Zr5Ga (P-62m)
functional: r2SCAN
mean Bader charge (Zr): 0.25 e
mean Bader charge (Ga): -1.23 e

RhPO4 (rhodium orthophosphate) (Imma, no. 74)
functional: r2SCAN
mean Bader charge (Rh): 1.52 e
mean Bader charge (P): 3.85 e
mean Bader charge (O): -1.34 e